First-principles data

crystal, space group, case, functional, remark, ΔE_sub [eV]
orthorhombic strontium manganese nitride (Sr3MnN3), #63, "Pt on the Mn site (Pt_Mn), 1 in 4", rMS-RPBEl, doubtful: it includes the strain energy of another functional's geometry, 2.02
monoclinic La-Y-Ir-Cu compound LaY2Ir7Cu2, #12, "Lu on the Y site (Lu_Y), 1 in 6", DFT (r2SCAN), -, -0.01
rhombohedral cesium rubidium gold arsenide (CsRb2Au3As2), #166, "Ag on the Au site (Ag_Au), 1 in 12", DFT (PBEsol), -, 0.28
cubic Ti-Ni compound Ti2Ni, #227, "Bi on the Ti site (Bi_Ti) (14-fold site), 1 in 16", hybrid DFT (HSE06), -, 0.38
cubic rhodium arsenide (RhAs3), #204, "Fe on the Rh site (Fe_Rh), 1 in 8", DFT (r2SCAN), -, 1.63
cubic AgBC4N4, #215, "Y on the Ag site (Y_Ag), 1 in 4", DFT (PBEsol), -, -1.84
hexagonal InGaO3, -, "Ru on the In site (Ru_In), 1 in 6", hybrid DFT (HSE06), doubtful: it includes the strain energy of another functional's geometry, 2.61
BeAg2SnTe4, I-42m, "Hg substituting for Ag, 1 in 8", r²SCAN+SOC, doubtful: it includes the strain energy of another functional's geometry, 0.08
Cd3HgS2Te2, R3m, "I substituting for Te (next to 1 Cd and 3 Hg), 1 in 8", hybrid DFT (HSE06), -, 0.51
monoclinic In2Si2O7, #12, "Mo on the In site (Mo_In), 1 in 6", hybrid DFT (HSE06), -, 0.48
SrRuIrSi2, I-4m2, "Pt substituting for Ru, 1 in 5", DFT (LDA), doubtful: it includes the strain energy of another functional's geometry, -0.71
rhombohedral Sc-Au-Al compound Sc2AuAl3, #166, "Ag on the Au site (Ag_Au), 1 in 8", DFT (r2SCAN), -, 1.10
monoclinic tantalum ruthenium selenide (Ta3RuSe8), #8, "Sb on the Se site (Sb_Se) (site 3 of 4), 1 in 16", r²SCAN+rVV10, -, 2.35
orthorhombic lead oxide (Pb3O4), #55, "Br on the Pb site (Br_Pb) (site 2 of 2), 1 in 12", N12, doubtful: it includes the strain energy of another functional's geometry, 3.36
φ-AgIn2, #140, "Na on the In site (Na_In), 1 in 16", DFT (PBEsol), -, -0.15
rock-salt SrO, #225, "Pb on the Sr site (Pb_Sr), 1 in 16", DFT (PBEsol), -, 3.39
orthorhombic Ge2Si, #20, "Al on the Ge site (Al_Ge) (site 2 of 3), 1 in 32", MACE-MPA-0 (machine-learned potential), -, 0.04
CaGe2O5, Pbam, "Bi substituting for Ca, 1 in 4", LAK, doubtful: it includes the strain energy of another functional's geometry, 6.98
Sr2PbO4-type Cd2SnO4, -, "Be on the Sn site (Be_Sn), 1 in 4", DFT (PBEsol), doubtful, 3.29
VCo3, Pm-3m, "Pd substituting for V, 1 in 8", MACE-MPA-0 (machine-learned potential), -, 1.90
Y6Zn5Sn, C2/m, "Ni substituting for Zn (site 2 of 3), 1 in 10", DFT (r2SCAN), -, 0.24
monoclinic calcium ruthenium silver oxide (Ca2RuAg3O6), #12, "Zn on the Ag site (Zn_Ag) (3-fold site), 1 in 9", GAM, not the ground state; doubtful: it includes the strain energy of another functional's geometry, -0.96
monoclinic tin titanium niobium sulfide (SnTiNb2S8), #5, "Ag on the Sn site (Ag_Sn), 1 in 4", PET-OMAD-S (machine-learned potential), doubtful: it includes the strain energy of another functional's geometry, 1.21
tetragonal Cs2NbClI5, #107, "Te on the Cl site (Te_Cl), 1 in 4", PET-MAD-S 1.6 (machine-learned potential), -, 1.47